We ran PBE0-D3(BJ)//ωB97X-D3(BJ) on the gas-phase dissociative ionization e⁻ + SiMe(NMe2)2 → Si(NMe2)2 + CH3⁺ + 2 e⁻ (remark: not checked against measurements) and found that its thermochemical threshold at 0 K is 11.86 eV.